Calculated properties

α-quartz SiO2 (space group #154), Sn(Si) defect, charge -1, spin 1/2, about C1 symmetry, nucleus: O with 2 Si at 1.60 to 1.64 Å, 3.31 Å from the atom with the most spin by HSE06 (remark: a lower, rearranged state exists) → ¹⁷O principal hyperfine coupling constant (smallest in magnitude) -14.8 MHz, intermediate-magnitude principal value of the ¹⁷O hyperfine tensor -14.9 MHz, ¹⁷O A-tensor eigenvalue of largest magnitude -18.6 MHz, core contribution to the ¹⁷O Fermi contact term 0.51 MHz
monoclinic HfO2, Si(Hf)-v(Hf) pair, charge -3, spin 1/2, about C1 symmetry, nucleus: O with 2 Hf at 2.11 to 2.21 Å, with the most spin by HSE06 → ¹⁷O principal hyperfine coupling constant (smallest in magnitude) 86.8 MHz, intermediate-magnitude principal value of the ¹⁷O hyperfine tensor 87.4 MHz, ¹⁷O A-tensor eigenvalue of largest magnitude -302 MHz, core contribution to the ¹⁷O Fermi contact term 111 MHz